Computed values

- YRhZnCd3 (space group R3m): r²SCAN shear modulus (Hill average) 43.56 GPa, Young's modulus (Hill average) 113.8 GPa, highest zone-centre vibration of the computed cell 269.0 cm⁻¹, energy of mixing from YRhZn4 and YRhCd4 in the F-43m structure 28.92 meV/atom, Poisson's ratio (Hill average) 0.307
- Ti5Ru4Al (space group P4/mmm): PET-MAD-S 1.6 (machine-learned potential) shear modulus (Hill average) 81.47 GPa, Young's modulus (Hill average) 207.4 GPa, elastic constant C11 293.0 GPa, elastic constant C12 81.12 GPa, elastic constant C13 93.20 GPa, elastic constant C33 249.7 GPa
- Mo2IrCo (space group P4/mmm): PET-OMat-S (machine-learned potential) shear modulus (Hill average) 136.2 GPa, Young's modulus (Hill average) 350.5 GPa, elastic constant C11 521.8 GPa, elastic constant C12 101.4 GPa, elastic constant C13 200.1 GPa, elastic constant C33 418.6 GPa
- In5As4Sb (space group Imm2): GGA-PBEsol shear modulus (Hill average) 25.10 GPa, Young's modulus (Hill average) 64.95 GPa, Poisson's ratio (Hill average) 0.294, Vickers hardness (empirical estimate) 3.791 GPa, longitudinal speed of sound in a polycrystal 3.908 km/s, transverse speed of sound in a polycrystal 2.113 km/s
- SnGe2SiSe8 (space group P2): HSE06 shear modulus (Hill average) 11.86 GPa, Young's modulus (Hill average) 28.98 GPa, Poisson's ratio (Hill average) 0.221, longitudinal speed of sound in a polycrystal 2.759 km/s, transverse speed of sound in a polycrystal 1.650 km/s, elastic Debye temperature 176.3 K
- Sc8FeCu2 (space group C2/m): MACE-MPA-0 (machine-learned potential) shear modulus (Hill average) 31.72 GPa, Young's modulus (Hill average) 82.93 GPa, Poisson's ratio (Hill average) 0.307, longitudinal speed of sound in a polycrystal 5.293 km/s, transverse speed of sound in a polycrystal 2.793 km/s, elastic Debye temperature 341.7 K
- Pb8S2Te5Se (space group P2/m): GFN1-xTB (tight binding) shear modulus (Hill average) 49.60 GPa, Young's modulus (Hill average) 127.8 GPa, highest zone-centre vibration of the computed cell 256.8 cm⁻¹, energy of mixing from Pb4SSe3 and Pb4STe3 in the R-3m structure -0.432 meV/atom, Poisson's ratio (Hill average) 0.288, longitudinal speed of sound in a polycrystal 4.266 km/s
- VIn2Ga2 (space group Fmmm): MACE-MPA-0 (machine-learned potential) shear modulus (Hill average) 37.02 GPa, Young's modulus (Hill average) 93.23 GPa, highest zone-centre vibration of the computed cell 273.2 cm⁻¹, energy of mixing from VGa4 and VIn4 in the Im-3m structure 14.93 meV/atom, Poisson's ratio (Hill average) 0.259, longitudinal speed of sound in a polycrystal 4.238 km/s
- Sr2Zr3O8 (space group C2/m): MACE-MPA-0 (machine-learned potential) shear modulus (Hill average) 36.98 GPa, Young's modulus (Hill average) 98.56 GPa, Poisson's ratio (Hill average) 0.333, longitudinal speed of sound in a polycrystal 5.647 km/s, transverse speed of sound in a polycrystal 2.828 km/s, elastic Debye temperature 375.3 K
- SrAg5Al7 (space group Imm2): PET-MAD-S 1.6 (machine-learned potential) shear modulus (Hill average) 40.39 GPa, Young's modulus (Hill average) 103.9 GPa, Poisson's ratio (Hill average) 0.287
- Ca2Pt3Cu (space group R-3m): SevenNet-0 (machine-learned potential) shear modulus (Hill average) 33.80 GPa, Young's modulus (Hill average) 92.78 GPa, elastic constant C11 194.7 GPa, elastic constant C12 110.1 GPa, elastic constant C13 82.59 GPa, elastic constant C33 163.9 GPa
- LiRhS2 (space group P-3m1): PET-OMat-S (machine-learned potential) shear modulus (Hill average) 39.63 GPa, Young's modulus (Hill average) 101.0 GPa, elastic constant C11 163.2 GPa, elastic constant C12 51.27 GPa, elastic constant C13 41.26 GPa, elastic constant C33 97.76 GPa
- GaAlNP (space group Pmn21): PET-OMat-S (machine-learned potential) shear modulus (Hill average) 60.57 GPa, Young's modulus (Hill average) 152.2 GPa, Poisson's ratio (Hill average) 0.256, Vickers hardness (empirical estimate) 9.147 GPa
- Mg3ZnW4N8 (space group C2/m): PET-OMAD-S (machine-learned potential) shear modulus (Hill average) 170.6 GPa, Young's modulus (Hill average) 418.8 GPa, highest zone-centre vibration of the computed cell 766.0 cm⁻¹, energy of mixing from MgWN2 and ZnWN2 in the P63/mmc structure -4.420 meV/atom, Poisson's ratio (Hill average) 0.228, longitudinal speed of sound in a polycrystal 6.765 km/s
- Pd3As2 (space group Ibam): PET-MAD-S 1.6 (machine-learned potential) shear modulus (Hill average) 39.84 GPa, Young's modulus (Hill average) 108.8 GPa, Poisson's ratio (Hill average) 0.366, longitudinal speed of sound in a polycrystal 4.486 km/s, transverse speed of sound in a polycrystal 2.061 km/s, elastic Debye temperature 271.0 K
- FePt8 (space group I4/mmm): MACE-MPA-0 (machine-learned potential) shear modulus (Hill average) 73.37 GPa, Young's modulus (Hill average) 200.7 GPa, elastic constant C11 361.1 GPa, elastic constant C12 180.5 GPa, elastic constant C13 220.3 GPa, elastic constant C33 314.8 GPa